formula; symmetry; functional; V/N [Å3/atom]
La2 O6 Sc1 Y1; R3, #146; hybrid DFT (HSE06); 15.1